Calculated properties

r2SCAN+rVV10 predicts that neutral lithium at an interstitial site in GaIn5As5Sb (Cm) (36-atom supercell, elemental reference states) (remark: doubtful: it includes the strain energy of another functional's geometry) has a ΔE_f of -0.30 eV.
HISS gives an ultrathin sheet of PtSnHfSe6 (R3) (thickness 1 layer) an EA of 4.68 eV.
HSE03 gives the (11-20) surface of CoAl (P3m1) (5.3 Å film) (remark: doubtful: it includes the strain energy of another functional's geometry) an E_surf of 1.54 J/m².
r2SCAN+SOC predicts that an arsenic-on-selenium substitution (next to 1 Ta and 2 W) in a sheet of WTaS2Se2 (1 of 12 replaced) (remark: doubtful: it includes the strain energy of another functional's geometry) has a substitution energy of 1.67 eV.
r2SCAN predicts that a neutral nitrogen-site vacancy in RbC2N2I3 (Pmmn) (32 atoms per supercell) has a total magnetic moment per cell of 1 μ_B.
GAM gives a (110)-oriented surface of IrW (P4/mmm) (5.8 Å thick layer) a workfunction of 4.59 eV.
mBEEF gives a neutral niobium-site vacancy in MoNbN (P4/nmm) (24-atom supercell, elemental reference states) (remark: doubtful: it includes the strain energy of another functional's geometry) a ΔE_f of 3.12 eV.
HISS predicts that a (110)-oriented surface of RhRu4Sc5 (P4/mmm) (9.0 Å thick layer) (remark: doubtful: it includes the strain energy of another functional's geometry) has an E_surf of 2.12 J/m².
HSE06 predicts that a (010)-oriented surface of ZnHgMgS3 (Imm2) (6.0 Å thick layer) has a mean nearest-neighbour (NN) spacing of 2.387 Å, a distance between the top and bottom atomic planes of the slab of 4.359 Å and a minimum atomic pair distance r_min of 2.299 Å.
PBEsol gives a (001)-oriented surface of Ga4IrCa (Pmma) (20.7 Å thick layer) an E_surf of 1.07 J/m².
TPSS predicts that Na6AsPS8 (Pm) (remark: doubtful) has a hole effective mass (harmonic mean over directions) of 6.069 m_e.
PET-OMat-S (machine-learned potential) gives Ni3Pd3Co (Imm2) a V/N of 12.9 A^3/atom.
r2SCAN gives a silicon-on-tungsten substitution in MoPt2-type Pt2W (1 of 9 replaced) a N(E) within ~0.4 eV of E_F of 0.477 states/eV per atom.
r2SCAN+SOC predicts that Ti6VMoC6N2 (Pm) has a N(E) within ~0.4 eV of E_F of 0.341 states/eV per atom.
PBEsol+DMFT gives Al substituting for Zn (next to 5 Pd, 1 Ti and 8 Zn) in TiPd2Zn3 (P4mm) (1 in 12) a long-time d-shell moment in the paramagnet (maximum over sites) of 0.480 μ_B and a max. instantaneous d moment of 1.764 μ_B.
PBEsol predicts that Ni3Nb (P63/mmc) has a ΔH_f of -0.31 eV/atom. In the lab, Ni3Nb (δ) shows a formation enthalpy of -130 kJ/mol.
PBEsol gives MoTa2N3 (P-62m) a N(E) within ~0.4 eV of E_F of 0.551 states/eV per atom.
HSE12s gives a neutral In vacancy (site 2 of 5) in La2CuIn7 (P4mm) (30-atom cell) a N(E) within ~0.4 eV of E_F of 0.311 states/eV per atom.
PET-OMat-S (machine-learned potential) predicts that a neutral nitrogen-site vacancy (site 3 of 5) in GaInN2 (Amm2) (32-atom supercell, elemental reference states) has a ΔE_f of 0.90 eV.
r2SCAN+rVV10 gives Ge2Sb2SeTe4 (Cm) (remark: doubtful: it includes the strain energy of another functional's geometry) a ΔH_f of -0.06 eV/atom.
PBEsol predicts that a germanium-on-silicon substitution in PuSi (Pnma) (dopant: Ge, 25%) (remark: doubtful) has a length of lattice vector a of 7.957 Å, a unit-cell edge length b of 3.836 Å, a cell parameter along the c axis of 5.584 Å, a ⟨d⟩ from the doped site to its 2 NNs of 2.477 Å and a relative variation of the volume per atom of 1.838 %.
PBEsol+DMFT predicts that Cs2PdBi2 (Cmcm) has a long-time d-shell moment in the paramagnet (maximum over sites) of 0.005 μ_B and a max. instantaneous d moment of 0.609 μ_B.
r2SCAN gives a cobalt-on-iridium substitution in Ir2S3 (Pbcn) (1 of 16 replaced) a substitution energy of 0.16 eV.
PBEsol predicts that a (11-20)-oriented surface of Cu4NaS4 (P-3m1) (5.6 Å thick layer) has a workfunction of 4.67 eV.